Computed values

formula & space group & system & functional & remark & result \\
\hline
orthorhombic La6Zn2O6Te2Se3 & Imm2 & As substitutional on Se & r2SCAN, against HSE06's band edges & - & defect's deepest level, from the nearer band edge 0.75 eV; dopant acceptor level above the valence-band top 0.75 eV \\
GeSi3C4 & P63mc & B on C's site & r2SCAN+rVV10, against HSE06's band edges & - & defect's deepest level, from the nearer band edge 0.64 eV; dopant acceptor level above the valence-band top 0.64 eV \\
monoclinic Ga2Te3 & Cc & Si substitutional on Ga & r2SCAN+rVV10, against HSE06's band edges & - & defect's deepest level, from the nearer band edge 0.45 eV; Si's donor level below the conduction-band bottom 0.45 eV; defect's acceptor level, above the valence-band top 0.90 eV \\
monoclinic BeGeAsP & Cc & B substitutional on Ge & a hydrogen-like model (on r2SCAN's band mass) & a hydrogen-like estimate & defect's deepest level, from the nearer band edge 0.04 eV; B's acceptor level above the valence-band top 0.04 eV \\
zinc-blende CuI & - & H interstitial & r2SCAN, against HSE06's band edges & - & defect's deepest level, from the nearer band edge 1.12 eV; defect's acceptor level, above the valence-band top 1.12 eV; formation energy of interstitial H⁺ at the valence-band top 1.62 eV \\
tetragonal SrCuZnGaS4 & I-4 & P substitutional on S & r2SCAN, against HSE06's band edges & - & defect's deepest level, from the nearer band edge 0.95 eV; defect's acceptor level, above the valence-band top 0.95 eV; defect's classical barrier to capture 0.94 eV; peak energy of the acceptor's emission 0.96 eV \\
tetragonal Zr2O2SeS & P4/nmm & H interstitial & r2SCAN+rVV10, against HSE06's band edges & - & defect's deepest level, from the nearer band edge 0.14 eV; defect's donor level, below the conduction-band bottom 0.14 eV; defect's acceptor level, above the valence-band top 1.53 eV; formation energy of interstitial H⁺ at the valence-band top 0.19 eV \\
orthorhombic SiCl2 & Pnma & H interstitial & r2SCAN+rVV10, against HSE06's band edges & - & defect's deepest level, from the nearer band edge 1.34 eV; defect's donor level, below the conduction-band bottom 1.44 eV; defect's acceptor level, above the valence-band top 1.58 eV \\
monoclinic P4O6 & P2_1/m & H interstitial & r2SCAN+rVV10, against HSE06's band edges & - & defect's deepest level, from the nearer band edge 2.03 eV; defect's donor level, below the conduction-band bottom 2.03 eV; defect's acceptor level, above the valence-band top 2.92 eV; formation energy of interstitial H⁺ at the valence-band top -0.96 eV \\